Q: What does r2SCAN+rVV10 give for one N2 molecule in a-TiSi2O6 (at one cell's bottleneck, in a ring of 2 Ti, 4 Si and 6 O atoms, centred 1.89 Å from the nearest atom of the undisturbed glass, closest contact N to O 2.52 Å, at the transition state) (remark: a learned potential made the glass)?
A: The harmonic wavenumber of the guest with the glass held still (highest mode) is 2470 cm-1, the harmonic wavenumber of the guest with the glass held still (2nd highest mode) is 320 cm-1, the harmonic wavenumber of the guest with the glass held still (3rd highest mode) is 280 cm-1, the harmonic wavenumber of the guest with the glass held still (4th highest mode) is 220 cm-1 and the harmonic wavenumber of the guest with the glass held still (5th highest mode) is 170 cm-1.

Q: What does r2SCAN+rVV10 give for one CO2 molecule in amorphous GeS2 (at one cell's lowest site, centred 1.25 Å from the nearest atom of the undisturbed glass, closest contact O to S 3.12 Å, at rest) (remark: a learned potential made the glass; a structure isn't fully relaxed)?
A: The harmonic wavenumber of the guest with the glass held still (7th highest mode) is 80 cm-1, the harmonic wavenumber of the guest with the glass held still (8th highest mode) is 60 cm-1 and the harmonic wavenumber of the guest with the glass held still (9th highest mode) is 40 cm-1.

Task: estimate the r2SCAN+rVV10 result for one CO molecule in a-As2Se3 (static, min.-energy site, 1 cell, d(center–nearest atom) = 2.88 Å in pristine glass, min. contact d(O···Se) = 3.19 Å) (remark: a learned potential made the glass).
Answer: harmonic wavenumber of the guest with the glass held still (highest mode) 2140 cm-1, harmonic wavenumber of the guest with the glass held still (2nd highest mode) 150 cm-1, harmonic wavenumber of the guest with the glass held still (3rd highest mode) 140 cm-1, harmonic wavenumber of the guest with the glass held still (4th highest mode) 130 cm-1, harmonic wavenumber of the guest with the glass held still (5th highest mode) 90 cm-1 and harmonic wavenumber of the guest with the glass held still (6th highest mode) 70 cm-1